Calculated properties

V4WMn3 [P4/mmm] was studied in r2SCAN, where its largest spin moment within a sphere equals 2.74 μB.
Within r2SCAN, SrAu4Cd2 [#139] is found to have a states at the Fermi level per eV per atom of its element (Sr 4d) of 0.38, a states at the Fermi level per eV per atom of its element (Au 5d) of 0.038 and a states at the Fermi level per eV per atom of its element (Cd 4d) of 0.005.
Cs2NbBr4F2 [#12] was studied in r2SCAN+rVV10, where its quadrupole coupling size (Nb) equals 42.1 MHz, its highest NQR line (Nb) equals 7.00 MHz, its field gradient Vzz (F) equals 1.66 ×10²¹ V/m² and its field gradient's asymmetry (F) equals 0.24.
Within r2SCAN+U, Cr3B7O13F [F-43c] is found to have a formation energy of -2.51 eV/atom.
Within r2SCAN+rVV10, AgTaNbS4 [P3m1] is found to have a nearest neighbours (Ag–S) of 2.40 Å, a nearest neighbours (Ta–S) of 2.45 Å and a nearest neighbours (Nb–S) of 2.46 Å.
Zr3MnIr2 [#123] was studied in r2SCAN, where its elastic constant (C11) equals 177 GPa, its elastic constant (C12) equals 144 GPa, its elastic constant (C13) equals 117 GPa, its elastic constant (C33) equals 200 GPa, its elastic constant (C44) equals 58.6 GPa and its elastic constant (C66) equals 59.6 GPa.
Within r2SCAN, Co2N [P-31m] is found to have a largest spin moment within a sphere of 0.98 μB.
YPd4Sn6 [#121] was studied in r2SCAN, where its mean Bader basin volume (Y) equals 17.2 Å³, its mean Bader basin volume (Pd) equals 20.9 Å³ and its mean Bader basin volume (Sn) equals 24.6 Å³.